Simulation summary

formula & space group & system & method & remark & distance between the In-In neighbours that the load stretches most (at 7.4% shear strain) [Å] & distance between the In-In neighbours that the load stretches most (at 7.9% shear strain) [Å] & distance between the In-In neighbours that the load stretches most (at 8.8% shear strain) [Å] & distance between the In-In neighbours that the load stretches most (at 10.5% shear strain) [Å] \\
\hline
In & No. 139 & bct, (011)[1-11] shear, other stress components relaxed & DFT-r2SCAN & in r2SCAN the structure is unstable, or nearly so, even before it's strained & 3.556 & 3.564 & 3.582 & 3.618 \\